First-principles data

According to rev-vdW-DF2, the reaction Sc(Me-amd)2* → Sc(CH3NC(CH3)NCH2)(Me-amd)* + H* on Sc/Si-terminated ScSi(010) (axes c < a < b) (Me-amd: N,N'-dimethylacetamidinate) (remark: this method puts whole depositions too far uphill) has a reaction energy for separately adsorbed reactants and products of 0.05 eV.
According to RPBE//r2SCAN+rVV10, the etch step (*Ge)(*GeF)GeF2 + H(g) → (*Ge)GeHF2 + *GeF• (H• breaking the Ge-Ge chain bond; once the site has reacted with 1 F2) on Ge(110) with one F bonded to every outermost Ge atom (surface unit cell of 1.36 nm²) (remark: not checked against measurements) has a ΔE_rxn (separated reactants → product) of -1.20 eV and a best-site reaction energy, ΔE_r, with the separated reactants as the zero of energy of -1.31 eV.